Computed values

YNiSn4 in Cmmm; r²SCAN; E_f: -0.35 eV/atom
CsCdScSe₃ in P2₁/m; r2SCAN+rVV10; mean Bader charge on cesium atoms: 0.80 e; mean Bader charge on cadmium atoms: 0.67 e; mean Bader charge on scandium atoms: 1.81 e; mean Bader charge on selenium atoms: -1.10 e
La₃RuTl in P6₃/m; r²SCAN; PDOS(E_F) of lanthanum 5d orbitals per eV per atom of La: 0.37; PDOS(E_F) of lanthanum 4f orbitals per eV per atom of La: 0.038; PDOS(E_F) of ruthenium 4d orbitals per eV per atom of Ru: 0.12; PDOS(E_F) of thallium 6s orbitals per eV per atom of Tl: 0.005; PDOS(E_F) of thallium 6p orbitals per eV per atom of Tl: 0.36
Li₃AmO₄ in I4/mmm; HSE06; calculated minimum direct energy gap: 3.16 eV
UPTe in I4/mmm; r²SCAN; E_f: -1.02 eV/atom
AuSbSe in Cm; r2SCAN+rVV10; PDOS(E_F) of gold 5d orbitals per eV per atom of Au: 0.058; PDOS(E_F) of antimony 5s orbitals per eV per atom of Sb: 0.026; PDOS(E_F) of antimony 5p orbitals per eV per atom of Sb: 0.34; PDOS(E_F) of selenium 4p orbitals per eV per atom of Se: 0.16
Li₃SrMnN₃ in R3̄; r²SCAN; elastic shear modulus: 64.7 GPa; modulus of elasticity: 155 GPa; transverse contraction ratio: 0.20; mass per unit volume: 3.67 g/cm³; K: 86.4 GPa; elastic anisotropy (universal index): 0.02
Cs₂PdBrCl₅ in I4mm; r2SCAN+rVV10; E_f: -1.47 eV/atom
CoP4O11 in P21/c; r2SCAN+U shifted to the HSE06 gap; 589 nm index of refraction with vibration direction approximately normal to (100): 1.57; refractive index at 589 nm at 3° to the c axis: 1.59; refractive index at 589 nm for light polarized along b: 1.59
RuIr₆Ga in P4/mmm; r²SCAN; volume: 14.1 A^3/atom
Zr2CuGa2 in C2/m; r²SCAN; nearest-neighbour Cu–Ga distance: 2.37 Å; nearest-neighbour Zr–Ga distance: 2.76 Å
pucherite (bismuth vanadate); r²SCAN; stiffness coefficient c11: 170 GPa; stiffness coefficient c12: 71.0 GPa; stiffness coefficient c13: 65.9 GPa; stiffness coefficient c22: 149 GPa; stiffness coefficient c23: 47.1 GPa; stiffness coefficient c33: 125 GPa